Simulation summary

Q: What does ωB97M-V without VV10//ωB97X-D3(BJ) give for gaseous SiF2(OSiMe3) (name: difluoro(trimethylsiloxo)silicon) (remark: not checked against measurements)?
A: The mean static electronic polarisability is 13.5 Å^3.

Q: What does ωB97M-V without VV10//ωB97X-D3(BJ) give for gaseous GeCl2Br2 (name: dibromodichlorogermane) (remark: not checked against measurements)?
A: The mean static electronic polarisability is 14.9 Å^3.